Computed values

Formula, System, Functional, Remark, Thermodynamic transition level ε(+1/0) relative to the valence band maximum of amorphous InGaZnO4 [eV]
N_O-F complex near the a-Al2O3/a-InGaZnO4 interface, "z = 2.5 Å into amorphous InGaZnO4, with z = 0 at interface 1", HSE06 hybrid DFT, one site in one model; one charge is only metastable; the glass itself may hold the carrier; includes a wider rearrangement of the stack; this method missed its lab check, 2.71
defect complex of an oxygen vacancy and an added selenium atom near the a-SiO2/a-InGaZnO4 heterointerface (model 2), "z = 1.2 Å into amorphous InGaZnO4, with z = 0 at interface 1", r2SCAN meta-GGA, one site in one model; a metastable level in HSE06; the glass itself may hold the carrier; includes a wider rearrangement of the stack; the same calculation in HSE06 missed its lab check, 0.41